DFT results

otherwise Cl-covered Si(001)-2×1 with rebonded SB steps, reaction H* + H* → H2(g) (recombinative desorption) at two neighbouring rebonded atoms at a step's foot (Si-H and Si-H), 4.73 nm² cell by transition-state theory on rev-vdW-DF2//r2SCAN+rVV10 (remark: r2SCAN+rVV10 missed its lab check on barriers) -> log k (base 10, s⁻¹), 400 °C -1.3, log k (base 10, s⁻¹), 600 °C 2.3, log k (base 10, s⁻¹), 800 °C 4.5, log k (base 10, s⁻¹), 1000 °C 6.1
amorphous SiO2 with 1.4 free OH per nm², etch step (*O)3Si(OH) + HF(g) + H2O(g) → (*O)2SiF(OH) + *OH + H2O(g) (HF breaking the Si-O back bond, with H2O as the proton's relay), at the Si that starts bonded to O at 1.62, O at 1.63, O at 1.65 and O at 1.66 Å, whose 1.66 Å bond breaks, 1.45 nm² cell by transition-state theory on rev-vdW-DF2//r2SCAN+rVV10 (remark: r2SCAN+rVV10 missed its lab check on barriers; a lower adsorbed state, with the proton already passed, may exist; one patch of a glass that a learned potential made; one site of one small amorphous model; the surface is metastable, as it has a lower form) -> log10 of the elementary-step rate constant in s⁻¹ from the adsorbed state at T = 25 °C 3.0, log10 of the elementary-step rate constant in s⁻¹ from the adsorbed state at T = 250 °C 6.8, log10 of the elementary-step rate constant in s⁻¹ from the adsorbed state at T = 600 °C 8.7
otherwise clean Si(001)-(2×1) with one subsurface Ge atom directly below the reaction site, reaction H* + H* → H2(g) (recombinative desorption) at neighbouring atoms of two dimers in one row (Si-H and Si-H), in-plane supercell area 2.36 nm² by transition-state theory on rev-vdW-DF2//r2SCAN+rVV10 (remark: r2SCAN+rVV10 missed its lab check on barriers; a bare dimer is flat rather than buckled in some state) -> log k (base 10, s⁻¹), 400 °C -0.5, log k (base 10, s⁻¹), 600 °C 2.9, log k (base 10, s⁻¹), 800 °C 5.0, log k (base 10, s⁻¹), 1000 °C 6.5